rev-vdW-DF2 with spin-orbit coupling run on a 5-layer stack of WSe2 in AbA BaB AcA CbC BcB stacking, sites lettered from the bottom, anions in capitals (remark: not checked against measurements) finished: mean electrostatic potential at the atomic positions in layer 2 referenced to that in layer 1 (bottom layer counted first) = 8.8 mV, mean electrostatic potential at the atomic positions in layer 3 referenced to that in layer 2 (bottom layer counted first) = -51.6 mV, mean electrostatic potential at the atomic positions in layer 4 referenced to that in layer 3 (bottom layer counted first) = -52.3 mV, mean electrostatic potential at the atomic positions in layer 5 referenced to that in layer 4 (bottom layer counted first) = -10.7 mV
HSE06 on r2SCAN+rVV10 geometries run on 4-layer stack of BN in Ab Bc Cb Bc stacking, registry given bottom first, anions in caps (remark: not checked against measurements) finished: mean electrostatic potential at the atomic positions in layer 2 referenced to that in layer 1 (bottom layer counted first) = 133.0 mV, mean electrostatic potential at the atomic positions in layer 3 referenced to that in layer 2 (bottom layer counted first) = 3.1 mV, mean electrostatic potential at the atomic positions in layer 4 referenced to that in layer 3 (bottom layer counted first) = -22.5 mV
HSE06 on r2SCAN+rVV10 geometries run on 3-layer WS₂ with AbA BaB AbA stacking, registry given bottom first, anions in caps (remark: not checked against measurements) finished: mean electrostatic potential at the atomic positions in layer 2 referenced to that in layer 1 (bottom layer counted first) = 5.7 mV, mean electrostatic potential at the atomic positions in layer 3 referenced to that in layer 2 (bottom layer counted first) = -5.7 mV
r2SCAN+rVV10 run on a 5-layer stack of MoS2 in AbA CaC AcA CaC AbA stacking, sites lettered from the bottom, anions in capitals (remark: not checked against measurements) finished: mean electrostatic potential at the atomic positions in layer 2 referenced to that in layer 1 (bottom layer counted first) = 62.0 mV, areal density of electrons transferred upward from layer 1 to layer 2 = -1.79 ×10¹² cm⁻², mean electrostatic potential at the atomic positions in layer 3 referenced to that in layer 2 (bottom layer counted first) = 0.0 mV, areal density of electrons transferred upward from layer 2 to layer 3 = 0.03 ×10¹² cm⁻², mean electrostatic potential at the atomic positions in layer 4 referenced to that in layer 3 (bottom layer counted first) = 0.0 mV, areal density of electrons transferred upward from layer 3 to layer 4 = -0.03 ×10¹² cm⁻²
LDA run on 3-layer stack of InSe in AbbA CaaC AbbA stacking, registry given bottom first, anions in caps (remark: not checked against measurements) finished: mean electrostatic potential at the atomic positions in layer 2 referenced to that in layer 1 (bottom layer counted first) = 34.8 mV, mean electrostatic potential at the atomic positions in layer 3 referenced to that in layer 2 (bottom layer counted first) = -34.7 mV